Calculated properties

Crystal & Space group & Functional & Remark & Heat of formation [eV atom⁻¹] & observed \\
\hline
Y2GeCl2 & R-3m & vdW-DF2 & - & -1.84 & - \\
tetragonal AuAg$_{2}$SiSe$_{4}$ & I-42m & r²SCAN+SOC & doubtful: it includes the strain energy of another functional's geometry & -0.20 & - \\
Ba3Ti2O6 & I4/mmm & SevenNet-l3i5 (machine-learned potential) & - & -2.82 & - \\
rhombohedral Nb$_{3}$W$_{3}$PtAl & R3 & r²SCAN+rVV10 & doubtful: it includes the strain energy of another functional's geometry & -0.15 & - \\
scheelite-type lead molybdenum oxide & - & MS2 & doubtful: it includes the strain energy of another functional's geometry & -1.77 & formation enthalpy -1051.9 kJ/mol (wulfenite, 298.15 K) \\
orthorhombic ordered HgS$_{0.75}$Te$_{0.25}$ & Pmn2$_{1}$ & r²SCAN & - & -0.18 & - \\
hexagonal Hf$_{6}$GeAs$_{2}$ & P-62m & PET-OMat-S (machine-learned potential) & - & -0.68 & - \\
orthorhombic Ag$_{2}$In$_{3}$Bi & Fmm2 & PBEsol & - & -0.02 & - \\
monoclinic Sr$_{2}$In$_{3}$Bi$_{2}$ & C2/m & optB88-vdW & doubtful: it includes the strain energy of another functional's geometry & -0.48 & - \\
AuAg2 & Immm & PBEsol+D3 & doubtful: it includes the strain energy of another functional's geometry & -0.02 & - \\
orthorhombic YRu$_{2}$CP & Cmcm & SevenNet-l3i5 (machine-learned potential) & - & -0.71 & - \\
monoclinic MgV$_{2}$Cl$_{6}$ & C2/m & r²SCAN & not the ground state; doubtful: it includes the strain energy of another functional's geometry & -1.86 & - \\